The barium-vacancy pair (BaHf–VO) in monoclinic HfO2 (charge +1, spin 1/2, on the O site with 3 Hf at a mean 2.08 Å, about C1 symmetry, nucleus: Hf with 7 O at 2.05 to 2.19 Å, 2.07 Å from the atom with the most spin) was studied in PBEsol on HSE06 geometries (remark: this charge is never the stable one; the isotropic part lacks core polarization), where its ¹⁷⁷Hf isotropic hyperfine parameter a_iso equals -18.9 MHz and its ¹⁷⁷Hf anisotropic hyperfine parameter b (A∥ = a + 2b) equals 0.31 MHz.